Computed values

At the rev-vdW-DF2 level, CNC(CH2)NC adsorbed on Ru(0001) with an O precoverage of 9.8 nm⁻² (supercell area of 1.02 nm²) shows a Bader charge on the adsorbate (net) of -0.39 e, an adsorption-induced work function change of -0.90 eV and a highest harmonic vibrational frequency of the adsorbate of 3205 cm⁻¹.